Crystal & Symmetry & System & Theory & Remark & Result \\
\hline
gas-phase dissociative ionization e⁻ + TeH(NMe2) → Te(NMe2)⁺ + H + 2 e⁻ & - & - & ωB97M-V//ωB97X-D3(BJ) & not checked against measurements; spin-contaminated & thermochemical threshold energy at 0 K 10.03 eV \\
single La interstitial in amorphous SiOₓ, x = 1.5 & - & charge +3, Fermi level at the gap centre, ⟨lowest-energy site⟩ averaged over the simulation cells & r2SCAN meta-GGA & not checked against measurements; the glass is a bond-switching model; the glass settled further in some cells & solution energy (against bulk La) 2.00 eV; solution energy (against a free La atom) -1.93 eV \\
anatase TiO$_2$ (001) (bulk I41/amd, free-standing slab, 6 cation layers) & - & 8 adsorbed H$_2$O per face in a 2×2 cell (57 Å²) & r²SCAN+rVV10 & not checked against measurements; some molecules are loosely bound and turn easily; sensitive to the arrangement of H & magnitude of the difference between its faces' vacuum levels 0.00 eV; change in ionisation energy from the bare film (from the bulk band edge, mean of both faces) -0.80 eV \\
cyclo-C(CHCH$_3$)CHCHCHCH adsorbed on Mo(110) & - & - & rev-vdW-DF2 & this method missed its lab check on binding energies & harmonic free energy of adsorption at 10 Pa (200 °C) -2.34 eV; harmonic free energy of adsorption at 10 Pa (300 °C) -2.04 eV; harmonic free energy of adsorption at 10 Pa (400 °C) -1.75 eV \\
low-density a-InGaZnO$_4$ model with ρ = 5.24 g·cm⁻³ & - & Zn atom (bonded to 4 O; 3.66 Å from the defect) at an O vacancy holding one H (charge +1; as H on metal; the missing O was bonded to 1 In, 1 Ga and 1 Zn; nearest metals Zn at 1.9 Å, In at 2.2 Å, Zn at 2.7 Å, Ga at 2.9 Å and In at 3.2 Å) & r2SCAN meta-GGA & such values missed their lab check; a learned potential made the glass & quadrupole coupling C_Q of ⁶⁷Zn -26.2 MHz; field-gradient asymmetry η 0.59 \\
gas-phase reaction InH2I → InH + HI & - & - & ωB97M(2)//PBE0-D3(BJ) & not checked against measurements & reaction enthalpy at 298 K 152.7 kJ/mol \\
the reaction CFO* → CO* + F* on Rh(111) & - & - & rev-vdW-DF2 & this method missed its lab check; the saddle is mainly another motion than the bond's breaking & activation barrier from the adsorbed reactant 0.27 eV \\
low-cristobalite SiO$_2$(101) (single-silanol coverage: 4.9 nm⁻²) & - & band of the Si-O stretch of OH bonded to Si (mixed with the motion of the slab's own bonds; the lower in wavenumber of 2 such; one mode per cell) at the reacting site after the step O-H* + Hf(MeCp)2Me(OMe) → O-Hf(MeCp)2(OMe)* + CH4, cell area 1.6 nm² & DFT (PBEsol) & such values missed their lab check in r2SCAN+rVV10; the product may have lower forms & harmonic wavenumber 922 cm-1 \\
the gas-phase dissociative electron attachment e⁻ + AlMe3(thf) → AlMe2(thf) + CH3⁻ & - & thf: tetrahydrofuran & ωB97M-V//ωB97X-D3(BJ) & not checked against measurements & thermochemical threshold energy at 0 K 3.77 eV \\
gas-phase ion-pair formation e⁻ + AsH(NMe2) → As(NMe2)⁺ + H⁻ + e⁻ & - & - & CCSD(T)//ωB97X-D3(BJ) & not checked against measurements & thermochemical threshold energy at 0 K 8.98 eV \\
one Sn atom on a free-standing 1H-WS$_2$ monolayer with an S tetravacancy, two adjacent sites vacant in both the top and bottom faces & - & - & RPBE on r²SCAN+rVV10 geometries & not checked against measurements & barrier to pass through the sheet from where it lands 3.97 eV \\
perovskite modification of NaTaO$_3$ & - & P21/m film in (001) orientation, strained +1% along both in-plane directions, a ≤ b in the pseudocubic basis & DFT (PBEsol) & not checked against measurements & lattice constant a 3.929 Å; lattice constant b 3.929 Å; lattice constant c 3.876 Å; volume per formula unit 59.85 Å³; mean bond angle at the anions that join octahedra 160.1 degrees; largest deviation of a cell angle from 90° 0.4 degrees \\
B$_2$H$_6$ on a distorted clean cubic TaN(100) surface & - & intact molecule, surface coverage 0.65 nm^-2 & rev-vdW-DF2 & the same calculation in r2SCAN+rVV10 missed its lab check; the thin slab distorts; the surface is metastable, as it has a lower form; at best metastable, as a reacted form is lower in r2SCAN+rVV10 & adsorption energy (negative if bound) -0.58 eV \\
gas-phase oxidative addition Ru(C2H5)Cp(CO) + SiH2Cl2 → Ru(SiH2Cl)(C2H5)CpCl(CO) & - & - & transition-state theory with Eckart tunneling on ωB97M-V//ωB97X-D3(BJ) & this method missed its lab check on rates; part of the path wasn't followed, so the barrier may be higher; may be far slower at low pressure & log10 of the rate constant in cm³ molecule⁻¹ s⁻¹ (100 °C, high-pressure limit) -18.3; log10 of the rate constant in cm³ molecule⁻¹ s⁻¹ (200 °C, high-pressure limit) -17.7; log10 of the rate constant in cm³ molecule⁻¹ s⁻¹ (300 °C, high-pressure limit) -17.3; log10 of the rate constant in cm³ molecule⁻¹ s⁻¹ (400 °C, high-pressure limit) -17.0 \\
OH-terminated amorphous HfO$_2$ (6.7 OH nm⁻²) & - & H2 adsorbed on a full inhibitor layer of aniline (bound by aniline + OH* → C6H6N* + H2O; 4.2 per nm²), 1.19 nm² periodic slab, gas held at 10 Pa & transition-state theory on rev-vdW-DF2//r²SCAN+rVV10 & r2SCAN+rVV10 missed its lab check on layers' densities and losses; one patch of a glass that a learned potential made & log10 of the equilibrium fractional coverage by the intact molecule, ignoring reactions (250 °C) -10.1 \\
beta-Si$_3$N$_4$ & P6$_3$/m, hexagonal & C$_{N}$-B$_{Si}$ pair, charge +1, spin 1/2, on the N site with 3 Si at a mean 1.73 Å, about C1 symmetry, nucleus: Si with 3 N at 1.71 to 1.73 Å and 1 C at 1.88 Å, 1.88 Å from the atom with the most spin & r²SCAN on HSE06 geometries & - & net spin on the atom (in its Voronoi cell) 0.002 electrons \\
interstitial H near the interface of monoclinic HfO2(001) on amorphous SiO2 & - & 4.7 Å into the monoclinic HfO2 from interface 1, bonded to 1 O at charge +1, bonded to 3 Hf at charge -1 & HSE06 hybrid DFT & one site in one model & net spin moment (charge state -1) 0.00 μB; length of the H atom's shortest bond, to Hf (charge state -1) 2.001 Å; intrinsic atomic orbital (IAO) charge of the H atom (charge state -1) -0.24 e \\
gaseous BF3(PMe3) & - & name: trifluoro(trimethylphosphine)boron & binary-encounter-Bethe (BEB) theory on Hartree-Fock orbitals with an ωB97M-V threshold & not checked against measurements & total electron-impact ionization cross section at 100 eV 14.8 Å²; total electron-impact ionization cross section at 200 eV 12.6 Å²; total electron-impact ionization cross section at 500 eV 7.79 Å²; total electron-impact ionization cross section at 1000 eV 4.83 Å² \\
reaction O2* → 2 O* on Ru/Si-terminated CsCl-type RuSi(110) & - & - & harmonic transition-state theory on r²SCAN+rVV10//rev-vdW-DF2 & the same calculation in rev-vdW-DF2 missed its lab check on barriers; it probably has a faster way to split; no saddle was found on the path & log10 of the forward rate constant in s⁻¹ (200 °C) 13.0; log10 of the forward rate constant in s⁻¹ (300 °C) 13.1; log10 of the forward rate constant in s⁻¹ (400 °C) 13.1; log10 of the backward rate constant in s⁻¹ (300 °C, per site at unit coverages) -21.6; log10 of the reaction probability per collision from the gas (300 °C) 0.0 \\
gas-phase reaction Co(acac)2 → Co(acac)(CH3) + CH3C(O)CHCO & - & acac: acetylacetonate & transition-state theory on PBE0-D3(BJ) with Lindemann falloff & the same calculation in ωB97M-V missed its lab check on main-group rates; the saddle lies below the separated products; a bond opens before this saddle, over an unknown barrier & log10 of an upper bound on the rate constant in s⁻¹ (300 °C, in 100 Pa of N2) -8.6 \\
AlN(0001) with 0.75 ML NH$_2$ + 0.25 ML NH$_3$ on the surface Al atoms & - & reaction N-H* + Ru(EtCp)(NC4H4) → N-Ru(EtCp)* + pyrrole (Ru(EtCp)(NC4H4) = (ethylcyclopentadienyl)(pyrrolyl)ruthenium), 1.00 nm² supercell & r²SCAN+rVV10 & this method missed its lab check on barriers; a higher saddle may lie on the way; other bonds change too; the polar slab has an unscreened field & activation barrier (from the adsorbed state) 2.20 eV; transition-state energy (relative to the separated reactants) 1.40 eV \\
pre-reaction complex of the gas-phase reaction WCl$_5$ + Si(NH$_2$)(OSiH$_3$)$_3$ → W(NH$_2$)Cl$_4$ + SiCl(OSiH$_3$)$_3$ & - & doublet; second reactant: a molecular model of an amino group on oxide; surface modeled: silicon oxynitride & PBE0-D3(BJ)//ωB97X-D3(BJ) & not checked against measurements; strong spin-orbit coupling is left out & enthalpy at 298 K relative to the separated reactants -116.1 kJ/mol \\
ZnO & P63mc & I on O's site at the I2 stacking fault on (0001), charge +1 & PBEsol on r²SCAN geometries & not checked against measurements & segregation energy (on the site nearest the fault plane, negative if bound, from the side of the polar fault on which the guest's energy is lower) -0.034 eV \\
a free-standing (111) film of 8 cation layers cut from monoclinic (P21/c) ZrO2 & - & with 4 H2O taken up on each face per 49 Å² cell & one-shot HSE06 on r²SCAN+rVV10 orbitals and geometries & this method missed its lab check; sensitive to the arrangement of H; the k-mesh can miss a band edge & ionisation energy (from the bulk band edge, mean of both faces) 7.14 eV \\
initially bare Si(100), with buckled dimers (p(2×2)), then modified (added HF: 5.1 per nm²) & - & recoil ejection of F from the surface, kick along the outward normal to the F atom, which has 1 F-Si bond to the surface and is outermost, 1.18 nm² cell at 0 K & r2SCAN meta-GGA & - & length of its F-Si bond to the surface (before the kick) 1.59 Å; Bader charge of the kicked F (before the kick) -0.84 e \\
Mn substitution for Cu at the (112)[1-10] symmetric tilt GB in CuAl$_2$ (θ phase) & - & 1 solute atom per 0.83 nm² & DFT (PBEsol) & not checked against measurements; the fracture surfaces are metastable & Rice-Wang change in the work of separation per solute atom (negative if embrittling) (solute at its most stable site on either fracture surface) 0.58 eV \\
thermal ALD of Ru on Ru(0001) from Ru(C6H6)(tmm), then (CH3)2NNH2 & - & doses: 10 Pa for 2 s then 100 Pa for 10 s, with 5 s purges, tmm: trimethylenemethane & a mean-field microkinetic model on optB88-vdW//rev-vdW-DF2 (worse than guessing on published processes) & this model missed its lab check; the model has no sink for the precursor's carbon, so any that stays limits growth; self-limited growth, with solid C favoured & net Ru growth per cycle (400 °C) 1.0 atoms/nm² \\
Ru(EtCp)2 adsorbed on amorphous Al2O3 with 7.2 OH per nm² & - & intact molecule, surface coverage 0.45 nm^-2 & r²SCAN+rVV10 & one small patch, and a learned potential made the glass; the surface is metastable, as it has a lower form & net Bader charge on the adsorbate 0.04 e; vacuum level shift on adsorption -0.17 eV \\
gas-phase reaction InMe2(OH) → InMe2 + OH & - & - & PBE0-D3(BJ) & - & In-O distance to the leaving ligand in the reactant 2.010 Å; total Wiberg-Mayer bond order to the leaving ligand 0.78; relaxed force constant of the bond that breaks 268 N/m; Bader charge on the leaving ligand in the reactant -0.68 e; electronic dissociation energy to unrelaxed fragments 400 kJ/mol \\
K at the fcc Au Σ5 (310)[001] symmetric tilt GB & - & lowest-energy site, one solute atom per 0.54 nm² & r2SCAN meta-GGA & - & shortest K-Au distance from the solute 3.07 Å; Bader charge of the K solute 0.74 e; Voronoi volume of the K solute 23.6 Å³ \\
nitrogen–zirconium neutral-atom pair in isolation & - & lowest electronic state found, classical scattering, repulsive part of the potential, Zr projectile on a stationary N target, lab-frame energy & scalar-relativistic r²SCAN & not checked against measurements & nuclear stopping cross section (at 751 eV) 433 eV Å²; nuclear stopping cross section (at 2254 eV) 795 eV Å²; nuclear stopping cross section (at 7513 eV) 1260 eV Å²; nuclear stopping cross section (at 22538 eV) 1670 eV Å² \\
N vacancy close to the SiO$_2$/GaN interface for the two polar orientations of GaN & - & 1.3 Å into the GaN from interface 1, the Ga face, (0001), of GaN against SiO2, at a site bonded to 4 Ga, Fermi level at the VBM of GaN, against N2 molecules & r2SCAN meta-GGA & one site in one model; the defect moves or rebonds away from this site; includes a wider rearrangement of the stack; not checked against measurements & formation energy (charge 0) 2.97 eV; formation energy (charge -1) 5.44 eV \\